When the (P_N + B_Ga) complex in GaN (charge +1, spin 1/2, about Cs symmetry, nucleus: Ga with 4 N at 1.95 to 2.09 Å, 3.1 Å from the atom with the most spin) is calculated with DD-PBE0 on HSE06 geometries (remark: this charge is never the stable one), the C_Q(⁶⁹Ga) is 20.1 MHz and the Voronoi spin population of the atom is 0.000 electrons.